Simulation summary

LiSbSr (P$\bar{6}$m2) (on the lattice of SrLiBi) was studied in evGW0@r2SCAN, where its calculated energy band gap equals 1.22 eV.
FeGaMnNi (F$\bar{4}$3m) (at 10 GPa) was studied in MACE-MPA-0 (machine-learned potential), where its lowest optical-branch frequency at the BZ center (negative for an imaginary mode) equals 228.8 cm^-1.
Within DFT-PBEsol, AlCHf$_{2}$ MAX phase (remark: without LO-TO splitting) is found to have a maximum zone-center phonon frequency (no LO-TO splitting) of 614 cm^-1.
AlAsB$_{3}$N$_{3}$ (Cm) was studied in hybrid DFT (HSE06), where its modulus of rigidity (Hill average) equals 182.0 GPa, its polycrystalline Young's modulus (Hill) equals 436.3 GPa, its Poisson's ratio (Hill) equals 0.199, its Vickers hardness (empirical model) equals 27.48 GPa, its v$_{L}$ (polycrystal) equals 10.73 km s⁻¹ and its transverse wave speed c$_{T}$ in a polycrystalline solid equals 6.584 km s⁻¹.